Relaxed structures from a DFT study of a Si dangling bond (backed by three Si) near the interface of Al2O3 on Si(001)

They can include metastable forms and reference structures, such as a clean host or a free molecule. Learned potentials proposed many of the starting structures, and made any amorphous part.

A reaction's end (Al54FH5O94Si104), relaxed in HSE06:
258
Lattice="10.8885 0 0 0 10.8885 0 0.0498 0.3116 31.9149" pbc="T T T"
O 9.742 1.685 0
O 1.432 4.234 0.114
O 4.053 7.111 0.123
Si 5.085 5.903 0.53
Si 8.376 2.591 0.555
Si 0.22 5.287 0.551
Si 6.009 10.466 0.562
Si 10.711 0.479 0.701
Si 2.559 3.195 0.735
Si 3.046 8.257 0.728
Si 7.774 8.861 0.849
Si 1.381 6.969 1.819
Si 6.812 6.965 1.843
Si 6.875 1.379 1.878
Si 9.555 4.173 1.906
Si 1.435 1.568 2.003
Si 4.103 4.355 2.017
Si 4.302 9.691 2.021
Si 9.556 9.775 2.013
Si 5.523 2.869 3.186
Si 8.209 5.604 3.191
Si 0.072 8.326 3.226
Si 2.847 0.171 3.266
Si 2.707 5.681 3.333
Si 8.207 0.198 3.413
Si 0.007 2.876 3.353
Si 5.557 8.287 3.377
Si 4.165 1.557 4.622
Si 6.865 4.24 4.578
Si 9.567 6.974 4.586
Si 1.443 9.691 4.595
Si 9.578 1.543 4.737
Si 1.387 4.268 4.667
Si 4.119 6.979 4.686
Si 6.886 9.661 4.728
Si 0.084 0.146 5.992
Si 5.498 0.178 6.01
Si 2.778 2.896 5.984
Si 8.201 2.925 6.021
Si 0.029 5.633 5.996
Si 5.5 5.585 5.97
Si 8.256 8.305 6.031
Si 2.775 8.356 6.01
Si 4.142 4.247 7.34
Si 1.426 1.521 7.352
Si 6.86 1.539 7.374
Si 9.572 4.274 7.371
Si 6.858 6.945 7.353
Si 1.413 6.985 7.357
Si 4.13 9.707 7.37
Si 9.618 9.687 7.359
Si 2.768 0.163 8.726
Si 8.249 0.166 8.704
Si 0.047 2.883 8.703
Si 5.487 2.904 8.711
Si 2.79 5.611 8.694
Si 8.219 5.617 8.733
Si 0.071 8.345 8.724
Si 5.501 8.328 8.703
Si 4.134 1.532 10.05
Si 1.419 4.25 10.042
Si 9.586 1.525 10.097
Si 6.86 4.248 10.077
Si 4.149 6.96 10.076
Si 9.582 7.005 10.064
Si 1.409 9.696 10.104
Si 6.884 9.687 10.051
Si 5.538 0.197 11.37
Si 2.758 2.867 11.396
Si 8.189 2.875 11.444
Si 0.06 5.633 11.374
Si 5.548 5.631 11.447
Si 2.776 8.312 11.427
Si 8.227 8.341 11.448
Si 0.043 0.159 11.482
Si 4.177 4.196 12.697
Si 9.554 4.309 12.706
Si 4.199 9.705 12.674
Si 1.417 1.537 12.816
Si 6.843 1.503 12.84
Si 1.396 6.95 12.784
Si 6.917 6.983 12.857
Si 9.536 9.701 12.856
Si 2.835 5.536 14.007
Si 10.851 2.958 14.055
Si 5.541 8.438 14.101
Si 2.873 11.011 14.06
Si 5.464 2.883 14.167
Si 8.289 5.587 14.224
Si 10.892 8.292 14.164
Si 8.163 0.165 14.272
Si 4.167 6.983 15.259
Si 1.45 4.208 15.354
Si 1.458 9.686 15.358
Si 9.509 1.673 15.514
Si 6.848 4.212 15.533
Si 4.112 1.495 15.555
Si 9.61 6.959 15.677
Si 6.779 9.702 15.709
Si 0.479 0.621 16.389
Si 2.163 2.302 16.556
Si 5.709 5.919 16.643
Si 2.687 8.147 16.609
Si 0.528 5.821 16.748
Si 7.969 2.739 17.04
Si 7.986 8.119 17.014
Si 5.608 0.453 17.082
O 1.577 7.034 17.131
O 6.863 6.932 17.269
O 6.98 1.397 17.496
H 0.165 0.333 17.817
H 4.933 5.366 17.768
O 3.602 8.713 17.796
O 2.173 2.37 18.217
O 0.447 5.056 18.191
O 8.533 8.77 18.376
O 8.305 3.352 18.47
O 5.205 0.398 18.713
Al 1.05 3.634 19.244
Al 1.606 0.859 19.27
O 1.482 10.038 19.27
Al 7.032 0.897 19.399
Al 3.731 8.261 19.453
O 8.786 0.613 19.596
O 2.485 4.669 19.616
O 5.426 7.597 19.628
O 0.343 2.054 19.679
O 5.397 4.704 19.824
Al 1.151 6.05 19.753
O 7.919 5.605 19.868
Al 8.647 9.634 19.92
O 2.24 7.478 19.988
Al 7.657 3.772 20.146
Al 6.258 6.14 20.072
O 10.686 7.21 20.09
O 6.592 2.305 20.304
Al 0.85 8.786 20.343
O 6.914 10.165 20.286
Al 4.443 0.225 20.395
O 2.896 1.062 20.483
O 0.242 4.684 20.549
Al 9.834 1.596 20.627
Al 3.897 4.425 20.584
Al 9.124 6.622 20.71
O 4.29 9.419 20.665
O 10.164 9.627 20.795
Al 6.026 8.732 20.944
O 8.071 8.099 21.075
O 9.078 3.126 21.163
O 4.136 3.025 21.627
O 6.124 6.582 21.813
O 5.251 0.729 21.895
O 10.608 0.924 22.04
Al 2.792 1.919 22.032
O 3.417 5.488 22.013
Al 5.86 2.497 22.057
O 6.94 4.046 22.058
Al 10.448 4.421 22.136
O 1.365 9.204 22.097
O 9.094 5.683 22.239
O 1.517 3.137 22.346
Al 10.634 10.026 22.505
O 6.214 9.132 22.709
Al 4.663 6.455 22.764
O 7.376 1.664 22.903
Al 8.192 8.423 22.886
Al 6.68 10.927 22.889
Al 8.332 3.117 22.975
Al 2.176 4.645 22.976
O 0.726 5.605 23.03
Al 7.223 5.561 23.112
O 3.969 7.957 23.221
O 9.985 8.29 23.165
O 8.353 10.201 23.231
O 2.154 0.912 23.303
O 10.077 3.159 23.44
Al 2.413 8.754 23.39
Al 0.428 1.798 23.508
Al 10.883 6.97 23.927
O 5.301 2.726 23.956
O 5.48 5.558 24.007
O 7.648 7.132 23.97
Al 4.963 9.183 24.218
O 10.752 10.81 24.235
O 7.961 4.343 24.318
O 2.978 4.137 24.436
O 5.744 10.815 24.469
O 1.441 7.836 24.555
O 3.2 9.782 24.643
Al 4.743 4.186 24.704
Al 9.142 10.444 24.814
Al 2.155 0.435 25.054
Al 5.098 1.408 25.064
O 1.07 2.049 25.292
O 10.286 6.102 25.343
Al 8.87 5.051 25.617
O 5.66 8.279 25.583
O 3.47 1.543 25.655
Al 7.377 7.656 25.667
O 8.586 8.999 25.659
Al 2.374 3.133 25.856
O 8.539 0.535 26.18
Al 1.927 8.404 26.19
O 1.449 10.199 26.428
O 4.5 4.263 26.475
O 7.754 6.09 26.5
O 5.885 1.949 26.564
O 1.929 4.864 26.69
O 3.402 7.479 26.74
O 9.891 4.177 26.792
Al 0.321 5.702 26.89
Al 7.363 1.315 27.183
Al 3.594 5.742 27.175
O 0.743 7.491 27.173
Al 5.12 8.093 27.329
Al 8.236 9.722 27.302
O 7.19 8.254 27.511
O 2.792 2.804 27.708
Al 4.744 2.808 27.67
Al 0.42 10.838 27.74
O 9.937 9.704 27.942
Al 9.676 2.96 27.996
O 5.344 6.408 28.042
O 7.977 2.582 28.179
O 7.066 10.831 28.22
O 10.628 1.499 28.324
Al 7.642 6.647 28.259
Al 10.642 8.125 28.502
O 4.847 9.247 28.58
Al 1.89 4.18 28.702
O 0.469 5.217 28.663
O 9.4 6.946 28.659
O 4.451 1.275 28.796
O 3.298 5.202 28.906
O 1.807 10.931 28.94
Al 2.722 1.526 28.961
O 5.616 3.721 28.953
O 7.987 5.145 29.212
Al 5.502 10.718 29.169
Al 4.979 5.328 29.424
Al 7.305 3.587 29.517
Al 9.807 5.388 29.62
H 6.176 8.14 29.637
O 9.905 3.479 29.687
O 1.654 2.708 29.836
O 6.856 7.483 29.885
O 0.609 8.592 29.868
Al 10.886 2.069 30.155
H 7.533 7.952 30.405
Al 1.413 9.951 30.39
O 5.8 10.877 30.884
O 0.414 0.448 31.059
O 5.421 5.449 31.065
O 7.547 3.164 31.162
O 10.278 5.969 31.187
F 8.441 8.91 31.254
O 2.625 9.625 31.525
H 3.389 2.863 31.561

A reaction's end (Al54FH5O94Si104), relaxed in HSE06:
258
Lattice="10.8885 0 0 0 10.8885 0 0.0498 0.3116 31.9149" pbc="T T T"
O 9.819 1.764 0.035
O 1.442 4.246 0.093
O 4.04 7.107 0.15
Si 0.223 5.295 0.539
Si 5.106 5.928 0.539
Si 5.956 10.479 0.528
Si 8.399 2.605 0.563
Si 10.738 0.504 0.714
Si 2.555 3.197 0.731
Si 3.029 8.256 0.731
Si 7.702 8.845 0.709
Si 6.867 1.375 1.844
Si 1.369 6.97 1.817
Si 6.811 6.99 1.841
Si 9.557 4.193 1.909
Si 9.512 9.748 1.897
Si 1.443 1.585 2.027
Si 4.11 4.356 1.995
Si 4.277 9.706 2.016
Si 5.525 2.868 3.167
Si 8.206 5.623 3.186
Si 0.035 8.339 3.183
Si 2.842 0.18 3.278
Si 2.708 5.679 3.318
Si 8.197 0.166 3.355
Si 10.891 2.892 3.357
Si 5.543 8.302 3.367
Si 4.17 1.566 4.62
Si 6.858 4.245 4.562
Si 9.562 6.989 4.577
Si 1.414 9.693 4.572
Si 9.56 1.525 4.699
Si 1.389 4.276 4.665
Si 4.111 6.983 4.673
Si 6.881 9.667 4.713
Si 0.069 0.148 5.976
Si 5.498 0.182 6.003
Si 2.777 2.9 5.98
Si 8.194 2.917 5.994
Si 0.026 5.644 5.986
Si 5.492 5.588 5.957
Si 8.247 8.311 6.023
Si 2.755 8.358 5.989
Si 1.417 1.521 7.338
Si 4.138 4.252 7.335
Si 9.566 4.27 7.348
Si 6.85 6.946 7.342
Si 6.857 1.543 7.367
Si 1.407 6.99 7.352
Si 4.119 9.707 7.351
Si 9.61 9.692 7.353
Si 2.76 0.162 8.714
Si 8.243 0.169 8.699
Si 0.041 2.884 8.69
Si 5.483 2.906 8.705
Si 2.784 5.614 8.689
Si 8.213 5.612 8.718
Si 0.063 8.349 8.718
Si 5.49 8.328 8.691
Si 4.127 1.531 10.04
Si 1.412 4.249 10.033
Si 6.875 9.687 10.041
Si 9.582 1.527 10.092
Si 6.856 4.248 10.072
Si 4.144 6.961 10.071
Si 9.575 7.001 10.054
Si 1.404 9.697 10.099
Si 5.53 0.196 11.364
Si 2.751 2.866 11.389
Si 8.185 2.876 11.44
Si 0.053 5.631 11.368
Si 5.543 5.63 11.443
Si 2.77 8.312 11.423
Si 8.219 8.338 11.439
Si 0.039 0.159 11.478
Si 4.17 4.194 12.693
Si 9.55 4.308 12.705
Si 4.194 9.704 12.672
Si 1.413 1.536 12.814
Si 6.838 1.5 12.835
Si 1.39 6.948 12.781
Si 9.53 9.698 12.85
Si 6.913 6.981 12.854
Si 2.829 5.534 14.006
Si 10.848 2.956 14.056
Si 5.537 8.435 14.099
Si 2.868 11.008 14.059
Si 5.458 2.879 14.164
Si 8.285 5.586 14.224
Si 10.886 8.289 14.162
Si 8.158 0.162 14.269
Si 4.162 6.981 15.259
Si 1.447 4.204 15.358
Si 1.452 9.682 15.357
Si 9.505 1.669 15.515
Si 6.843 4.207 15.53
Si 4.11 1.489 15.556
Si 9.607 6.955 15.68
Si 6.778 9.697 15.708
Si 0.475 0.617 16.392
Si 2.162 2.296 16.559
Si 5.706 5.916 16.64
Si 2.68 8.143 16.611
Si 0.525 5.815 16.756
Si 7.961 2.734 17.039
Si 7.984 8.116 17.019
Si 5.606 0.443 17.084
O 1.575 7.028 17.14
O 6.861 6.926 17.272
O 6.977 1.389 17.5
H 0.167 0.327 17.821
H 4.929 5.365 17.766
O 3.592 8.716 17.799
O 2.177 2.362 18.221
O 0.445 5.05 18.203
O 8.526 8.765 18.387
O 8.29 3.349 18.469
O 5.207 0.38 18.718
Al 1.063 3.628 19.247
Al 1.611 0.855 19.28
O 1.482 10.035 19.288
Al 7.031 0.887 19.403
Al 3.731 8.263 19.455
O 8.788 0.605 19.603
O 2.498 4.668 19.608
O 5.429 7.606 19.618
O 0.347 2.052 19.685
O 5.406 4.699 19.825
Al 1.16 6.046 19.755
O 7.916 5.607 19.86
Al 8.649 9.632 19.931
O 2.244 7.475 19.997
Al 7.639 3.77 20.142
Al 6.255 6.146 20.052
O 10.69 7.202 20.095
O 6.584 2.294 20.307
O 6.911 10.163 20.308
Al 4.45 0.214 20.402
Al 0.855 8.779 20.358
O 2.904 1.055 20.491
Al 9.836 1.594 20.629
Al 3.903 4.423 20.585
O 0.272 4.674 20.57
Al 9.121 6.624 20.7
O 4.289 9.408 20.684
O 10.166 9.617 20.814
Al 6.025 8.72 20.965
O 8.077 8.101 21.079
O 9.071 3.123 21.155
O 4.139 3.026 21.63
O 6.116 6.595 21.798
O 5.235 0.728 21.914
O 10.616 0.92 22.042
O 6.935 4.045 22.048
O 3.415 5.488 22.016
Al 2.819 1.897 22.051
Al 5.858 2.493 22.061
Al 10.442 4.435 22.142
O 1.377 9.192 22.117
O 9.088 5.683 22.225
O 1.538 3.109 22.376
Al 10.646 10.025 22.522
O 6.217 9.133 22.732
Al 4.664 6.454 22.763
O 7.37 1.663 22.903
Al 8.211 8.436 22.88
Al 6.67 10.925 22.905
Al 8.333 3.111 22.958
Al 2.18 4.635 22.983
O 0.726 5.597 23.055
Al 7.228 5.562 23.091
O 9.997 8.292 23.188
O 8.353 10.207 23.244
O 2.174 0.877 23.316
O 3.992 7.953 23.265
O 10.078 3.162 23.429
Al 2.435 8.756 23.41
Al 0.438 1.803 23.498
O 7.652 7.139 23.942
O 5.295 2.723 23.966
O 5.495 5.554 23.995
Al 10.914 6.983 23.951
O 10.748 10.804 24.244
O 7.971 4.342 24.296
Al 4.986 9.172 24.279
O 2.994 4.132 24.441
O 5.737 10.821 24.493
O 1.477 7.829 24.578
Al 4.757 4.191 24.714
O 3.212 9.752 24.707
Al 9.132 10.466 24.832
Al 2.147 0.431 25.072
Al 5.076 1.414 25.083
O 1.05 2.047 25.276
O 10.271 6.148 25.362
Al 8.889 5.053 25.579
Al 7.393 7.66 25.624
O 3.446 1.559 25.678
O 5.716 8.289 25.661
O 8.525 9.032 25.684
Al 2.329 3.137 25.849
O 8.547 0.585 26.18
Al 2.01 8.421 26.203
O 7.727 6.089 26.419
O 1.458 10.205 26.431
O 4.502 4.328 26.49
O 5.864 2.007 26.562
O 1.853 4.882 26.591
O 9.873 4.214 26.805
O 3.48 7.417 26.76
Al 0.277 5.737 26.936
Al 3.404 5.683 27.07
Al 7.343 1.35 27.167
O 0.821 7.506 27.197
Al 8.218 9.744 27.34
Al 5.192 8.086 27.432
O 2.759 2.863 27.721
Al 4.734 2.85 27.693
O 7.274 8.268 27.721
Al 0.416 10.836 27.733
O 9.94 9.697 27.901
Al 9.681 2.949 27.967
Al 7.639 6.555 28.143
O 7.968 2.626 28.151
O 6.991 10.851 28.156
O 10.662 1.518 28.285
O 5.671 6.511 28.251
O 4.69 9.37 28.433
O 9.468 6.84 28.491
Al 10.638 8.124 28.476
O 0.522 5.202 28.691
O 4.419 1.334 28.793
Al 1.915 4.172 28.825
O 3.34 5.245 28.844
Al 2.686 1.532 28.948
O 1.793 10.925 28.936
O 5.631 3.747 28.972
Al 5.434 10.737 29.124
O 7.97 5.211 29.284
Al 5.027 5.372 29.414
Al 7.33 3.607 29.529
Al 9.825 5.377 29.611
O 9.883 3.477 29.659
O 1.633 2.693 29.869
O 0.515 8.627 29.885
F 8.831 0.345 30.195
Al 10.831 2.038 30.163
H 7.444 8.676 30.44
Al 1.396 9.951 30.391
H 8.636 10.321 30.454
O 5.717 10.865 30.851
O 5.522 5.586 31.034
O 8.191 8.939 30.986
O 0.484 0.479 31.095
O 7.57 3.194 31.174
O 10.291 5.978 31.167
O 2.621 9.585 31.494
H 3.387 2.864 31.557
